Calculated properties

spin-polarised G0W0 from HSE06 run on MnWO4 [P2/c], start: HSE06 finished: margin from the conduction edge up to the lowest empty d level by G0W0 from HSE06 = 0.00 eV